Computed values

CeCr2IO8 in Cmmm
functional: r2SCAN
Ce 5d contribution to N(EF) in states per eV per Ce atom: 0.047
Ce 4f contribution to N(EF) in states per eV per Ce atom: 0.13
Cr 3d contribution to N(EF) in states per eV per Cr atom: 0.13
I 5p contribution to N(EF) in states per eV per I atom: 0.010
O 2p contribution to N(EF) in states per eV per O atom: 0.13

Y2PdIn8 in P4/mmm
functional: r2SCAN
avg. Bader charge (Y): 1.47 e
avg. Bader charge (Pd): -0.87 e
avg. Bader charge (In): -0.26 e